DFT results

| Crystal | Space group | System | Functional | κL,a [W m⁻¹ K⁻¹] | LTC along the b-axis [W m⁻¹ K⁻¹] | Phonon thermal conductivity parallel to c [W m⁻¹ K⁻¹] |
|---|---|---|---|---|---|---|
| K4Ru2OCl10 | I4/mmm | temperature: 300 K | r2SCAN+rVV10 | 0.55 | 0.55 | 0.55 |